{"compound": "Mg₃Y₃Au₂Cu", "space_group": "#189", "method": "r2SCAN", "formation energy per atom [eV per atom]": -0.6}